At the r2SCAN level, intermetallic Fe4Co (107) (I4/mmm, No. 139) shows a surface formation energy of 2.72 J/m^2. According to r2SCAN+rVV10, Ti2AsPo2 (0001) (R-3m, No. 166) has a surface formation energy of 0.19 J/m^2. According to r2SCAN, the (121) surface of Ho6TlGa2 (Immm) has a surface formation energy of 1.24 J/m^2. According to r2SCAN, ordered Mg0.8Zn0.2Se (102) (P21, No. 4) has a surface formation energy of 0.47 J/m^2. According to r2SCAN+rVV10, the (01-12) facet of divanadium carbide (V2C) (P-3m1, No. 164) has a surface formation energy of 3.22 J/m^2. At the r2SCAN level, the (21-30) facet of InMo3Se3 (indium molybdenum selenide) (P63/m, No. 176) (remark: perhaps lowered by a distortion) shows a surface formation energy of 0.14 J/m^2. At the r2SCAN level, the (100) facet of Nb2MoO8 (niobium molybdenum oxide) (P1, No. 1) shows a surface formation energy of 0.72 J/m^2. According to r2SCAN, the (102) facet of SrPb2O3 (strontium lead oxide) (Pnma, No. 62) has a surface formation energy of 0.42 J/m^2. According to r2SCAN, the (11-1) facet of Na2ZrS3 (sodium zirconium sulfide) (C2/m, No. 12) has a surface formation energy of 0.55 J/m^2. At the r2SCAN level, intermetallic NiCu2Zn (001) (P4/mmm, No. 123) (NSP calculation) shows a surface formation energy of 1.81 J/m^2. At the r2SCAN level, the (120) facet of Mo2BeB (molybdenum beryllium boride) (Amm2, No. 38) shows a surface formation energy of 3.63 J/m^2. According to r2SCAN+rVV10, the (101) surface of Ca2SeS (P-4m2) has a surface formation energy of 0.68 J/m^2. At the r2SCAN level, the (010) facet of Ba17SrCr12S36 (barium strontium chromium sulfide) (C2, No. 5) shows a surface formation energy of 0.60 J/m^2. At the r2SCAN level, the (011) facet of MgZr3N (magnesium zirconium nitride) (Cmcm, No. 63) shows a surface formation energy of 1.69 J/m^2. At the r2SCAN+rVV10 level, the (102) facet of CdSnSb2 (cadmium tin antimonide) (I-42d, No. 122) shows a surface formation energy of 0.58 J/m^2. According to PBEsol, the (331) surface of MgCu4In (F-43m) has a surface formation energy of 1.50 J/m^2. According to r2SCAN, intermetallic Sc5Rh2Al4 (021) (Pbam, No. 55) has a surface formation energy of 1.62 J/m^2. According to r2SCAN, the (112) facet of ZrGaGe (zirconium gallium germanide) (I41/amd, No. 141) has a surface formation energy of 1.21 J/m^2. At the r2SCAN level, the (010) facet of La3Bi2Te (lanthanum bismuth telluride) (Immm, No. 71) shows a surface formation energy of 0.50 J/m^2. At the r2SCAN+rVV10 level, the (113) facet of Sc2Pt9Sb (scandium platinum antimonide) (P4/mmm, No. 123) shows a surface formation energy of 2.01 J/m^2. At the r2SCAN level, the (10-12) surface of LaRhTeO6 (P-31c) shows a surface formation energy of 1.19 J/m^2. According to r2SCAN, SrGeSe2 (100) (P21/c, No. 14) has a surface formation energy of 0.31 J/m^2. At the r2SCAN level, the (001) facet of cyanogen (C2N2) (Pbca, No. 61) shows a surface formation energy of 0.04 J/m^2. According to r2SCAN, intermetallic Ti8FeCu3 (111) (P4/mmm, No. 123) (NSP calculation) has a surface formation energy of 2.22 J/m^2. At the r2SCAN level, gamma-TiCu (001) (P4/nmm, No. 129) shows a surface formation energy of 2.02 J/m^2. At the r2SCAN level, the (001) surface of NiIn18Mo2O36 (P1) shows a surface formation energy of 0.73 J/m^2. At the r2SCAN level, the (101) facet of ThNi5Si3 (thorium nickel silicide) (Pnma, No. 62) (NSP calculation) shows a surface formation energy of 1.94 J/m^2. At the r2SCAN level, the (100) facet of Al5Se8 (aluminum selenide) (F-43m, No. 216) shows a surface formation energy of 0.11 J/m^2. According to r2SCAN, L12 La3In (211) has a surface formation energy of 0.89 J/m^2. According to r2SCAN, the (103) facet of TbRh2Ge2 (terbium rhodium germanide) (I4/mmm, No. 139) has a surface formation energy of 1.33 J/m^2. According to r2SCAN, antiperovskite Ni3InN (111) (NSP calculation) has a surface formation energy of 1.47 J/m^2. According to PBEsol, WC-type vanadium nitride (11-21) has a surface formation energy of 3.79 J/m^2.